Simulation summary

| crystal | system | theory | remark | ionic polarization from formal charges [μC/cm²] |
|---|---|---|---|---|
| (Al, F) co-doped rutile TiO₂ with 1 Al replacing Ti and 1 F replacing O in 16 formula units | lowest-energy configuration in the search, zero-stress geometry, symmetry Cm, a ≤ b along the parent rutile axes | r2SCAN+rVV10 | not checked against measurements; the cell is polar, so this may be a frozen ferroelectric's response; undoped rutile TiO2 comes out much too soft; includes local shifts around the defects | 4.1 |
| (Ca, F) co-doped rutile TiO₂ with 1 Ca replacing Ti and 2 F replacing O in 16 formula units | lowest-energy arrangement identified, zero stress, space group P1, ideal rutile cell setting with a ≤ b | LDA | not checked against measurements; the rutile cell can't hold a distortion that may lower it; the cell is polar, so this may be a frozen ferroelectric's response; undoped rutile TiO2 comes out much too soft; includes local shifts around the defects | 3.3 |
| rutile-type TiO₂ with 1 substitutional Al on the Ti sublattice and 1 interstitial H per 8-formula-unit cell | coherent epitaxial (101) film on MoO₂, most stable of the arrangements tested, P1 structure, in the ideal rutile frame | LDA | not checked against measurements; for one orientation of the dopants; the cell is polar, so this may be a frozen ferroelectric's response; undoped rutile TiO2 comes out much too soft; includes local shifts around the defects | 20.9 |
| perovskite SrTiO3 with 2 Gd for Sr and 1 Sr vacancy in 4 formula units | lowest arrangement found, stress-free, space group Pm, pseudocubic axes a ≤ b ≤ c | LDA | not checked against measurements; the cell is polar, so this may be a frozen ferroelectric's response; omits the quantum motion that keeps real SrTiO3 non-polar; includes local shifts around the defects | 27.8 |
| rutile-type TiO₂ with 1 substitutional Be on the Ti sublattice and 2 interstitial H per 8-formula-unit cell | lowest-energy arrangement identified, zero stress, space group P1, ideal rutile cell setting with a ≤ b | PBEsol | not checked against measurements; the rutile cell is partly reconstructed; the cell is polar, so this may be a frozen ferroelectric's response; undoped rutile TiO2 comes out much too soft; includes local shifts around the defects | 15.6 |
| Ca₃Ti₂O₇ in the Ruddlesden-Popper structure | (001) film at 0% biaxial strain, space group Cmc21, the ideal Ruddlesden-Popper cell's axes a ≤ b | PBEsol | not checked against measurements; the cell is polar, so this may be a frozen ferroelectric's response | 13.6 |
| anatase TiO2 with 1 Y for Ti and 1 F for O in 8 formula units | lowest arrangement found, stress-free, space group P1, the ideal anatase cell's axes a ≤ b | PBEsol | not checked against measurements; functionals give different space groups; the cell is polar, so this may be a frozen ferroelectric's response; includes local shifts around the defects | 5.2 |
| perovskite BaTiO3 | (001) film clamped to the lattice of SrVO3, space group P4mm, pseudocubic axes a ≤ b | r2SCAN+rVV10 | not checked against measurements; the cell is polar, so this may be a frozen ferroelectric's response | 44.0 |
| perovskite PbTiO3 | stress-free, space group P4mm, pseudocubic axes a ≤ b ≤ c | r2SCAN+rVV10 | not checked against measurements; functionals give different forms of the perovskite cell; the cell is polar, so this may be a frozen ferroelectric's response | 61.8 |
| Ca-substituted perovskite SrTiO₃ (3 Ca on Sr sites per 8 formula units) | single SQS, zero stress, space group Pm, pseudocubic axes a ≤ b ≤ c | r2SCAN+rVV10 | not checked against measurements; the perovskite cell's tilts and polarity may come from its cation order; the cell is polar, so this may be a frozen ferroelectric's response; omits the quantum motion that keeps real SrTiO3 non-polar; includes local shifts around the defects | 14.4 |
| perovskite SrTiO3 | (001) film clamped to the lattice of LaNiO3, space group I4cm, pseudocubic axes a ≤ b | LDA | not checked against measurements; the cell is polar, so this may be a frozen ferroelectric's response; omits the quantum motion that keeps real SrTiO3 non-polar | 14.1 |
| Ba-substituted perovskite SrTiO₃ (4 Ba on Sr sites per 8 formula units) | one quasi-random cell, (001) film at +2% biaxial strain, space group Ama2, pseudocubic axes a ≤ b | r2SCAN+rVV10 | not checked against measurements; for one orientation of the dopants; the cell is polar, so this may be a frozen ferroelectric's response; omits the quantum motion that keeps real SrTiO3 non-polar; includes local shifts around the defects | 26.9 |
| Zr-substituted perovskite SrTiO₃ (1 Zr on Ti sites per 4 formula units) | (001) epilayer with -2% biaxial strain, sp. gr. P4, pseudocubic a ≤ b | PBEsol | not checked against measurements; for one orientation of the dopants; the cell is polar, so this may be a frozen ferroelectric's response; omits the quantum motion that keeps real SrTiO3 non-polar; includes local shifts around the defects | 12.3 |
| perovskite SrTiO3 with 2 N for O and 1 O vacancy in 8 formula units | lowest arrangement found, stress-free, space group P1, pseudocubic axes a ≤ b ≤ c | PBEsol | not checked against measurements; functionals disagree on whether it's polar; the cell is polar, so this may be a frozen ferroelectric's response; omits the quantum motion that keeps real SrTiO3 non-polar; includes local shifts around the defects | 8.6 |
| TiO₂ in the anatase structure with Ti-site substitution of 1 Zr per 8 f.u. | (001) film at +2% biaxial strain, space group P2, the ideal anatase cell's axes a ≤ b | PBEsol | not checked against measurements; the cell is polar, so this may be a frozen ferroelectric's response; includes local shifts around the defects | 2.4 |
| Sr₅Ti₄O₁₃ in the Ruddlesden-Popper structure | (001) film at +1% biaxial strain, space group Cmc21, the ideal Ruddlesden-Popper cell's axes a ≤ b | LDA | not checked against measurements; functionals disagree on how polar it is; the cell is polar, so this may be a frozen ferroelectric's response; its symmetry isn't settled | 5.9 |
| Ruddlesden-Popper Sr4Ti3O10 | (001) film at +3% biaxial strain, space group Aea2, the ideal Ruddlesden-Popper cell's axes a ≤ b | r2SCAN+rVV10 | not checked against measurements; the Ruddlesden-Popper cell can't hold tilts that may lower it; the cell is polar, so this may be a frozen ferroelectric's response | 22.7 |
| perovskite modification of SrTiO₃ | (001) thin film with in-plane lattice fixed to that of SrVO₃, I4cm structure, pseudocubic frame with a ≤ b | r2SCAN+rVV10 | not checked against measurements; the cell is polar, so this may be a frozen ferroelectric's response; omits the quantum motion that keeps real SrTiO3 non-polar | 15.8 |
| perovskite modification of SrTiO₃ | (111) film clamped to the lattice of SrRuO3, space group C2/c, pseudocubic axes a ≤ b ≤ c | LDA | not checked against measurements; functionals disagree on whether it's polar; its symmetry isn't settled; omits the quantum motion that keeps real SrTiO3 non-polar | 0.0 |
| Hf-substituted perovskite SrTiO₃ (1 Hf on Ti sites per 4 formula units) | (001) epilayer with -3% biaxial strain, sp. gr. P4, pseudocubic a ≤ b | LDA | not checked against measurements; for one orientation of the dopants; the cell is polar, so this may be a frozen ferroelectric's response; omits the quantum motion that keeps real SrTiO3 non-polar; includes local shifts around the defects | 12.2 |
| perovskite modification of SrTiO₃ | (111) film at +0.5% biaxial strain, space group Cc, pseudocubic axes a ≤ b ≤ c | r2SCAN+rVV10 | not checked against measurements; functionals disagree on how polar it is; the cell is polar, so this may be a frozen ferroelectric's response; its symmetry isn't settled; omits the quantum motion that keeps real SrTiO3 non-polar | 11.7 |
| Mg-doped rutile TiO₂ with 1 Mg replacing Ti and 1 O vacancy per 8 formula units | most energetically favorable configuration examined, (001) film with -2% biaxial misfit strain, symmetry Cm, ideal rutile parent-cell axes a ≤ b | r2SCAN+rVV10 | not checked against measurements; the cell is polar, so this may be a frozen ferroelectric's response; undoped rutile TiO2 comes out much too soft; includes local shifts around the defects | 15.5 |
| rutile-phase TiO₂ containing 1 In and 1 V in place of Ti atoms per 8 formula units | lowest-energy arrangement identified, zero stress, space group P1, ideal rutile cell setting with a ≤ b | PBEsol | not checked against measurements; the cell is polar, so this may be a frozen ferroelectric's response; undoped rutile TiO2 comes out much too soft; includes local shifts around the defects | 16.4 |
| rutile TiO2 with 1 Ba for Ti and 1 O vacancy in 12 formula units | lowest arrangement found, stress-free, space group P1, the ideal rutile cell's axes a ≤ b | r2SCAN+rVV10 | not checked against measurements; the rutile cell is probably only metastable; the rutile cell is partly reconstructed; the rutile cell can't hold a distortion that may lower it; the cell is polar, so this may be a frozen ferroelectric's response; undoped rutile TiO2 comes out much too soft; includes local shifts around the defects | 20.2 |